Formula  System  Theory  Remark  ¹⁷O quadrupolar coupling constant C_Q [MHz]
amorphous InGaZnO4 cooled from the melt at 3 K/ps  O atom (bonded to 2 In, 1 Ga and 1 Zn; 3.61 Å from the defect) at interstitial H (charge -1; as a hydroxyl; nearest metals Ga at 2.4 Å, Ga at 2.5 Å, Zn at 2.5 Å, Ga at 2.8 Å and In at 2.8 Å)  HSE06 on r2SCAN geometries  such values missed their lab check; a learned potential made the glass; the structure isn't a minimum in HSE06; metals trap two of the electrons, and in HSE06 such forms are almost never as stable as charge +1; includes a lasting rearrangement of the glass  -1.80
a-InGaZnO (In:Ga:Zn = 3:1:2)  O atom (bonded to 2 In and 2 Zn at 1.88 to 2.22 Å), quenched structure 2, no defects  HSE06 on r2SCAN geometries  such values missed their lab check; a learned potential made the glass  -3.41